Simulation summary

r2SCAN+rVV10 predicts that a parallel bilayer of InSe in AbbA AbbA stacking (at -4% biaxial strain, sites lettered from the bottom, anions in capitals) (remark: not checked against measurements) has a relative energy with respect to AbbA BccB stacking of 70.64 meV per unit cell and a spacing of the atomic planes bounding the van der Waals gap of 3.842 Å.